Computed values

1. Al₄In₃P₃As₄ (#160), -0.8% biaxial strain in the (0001) plane: DFT (PBEsol) atomic volume 23.7 Å³ per atom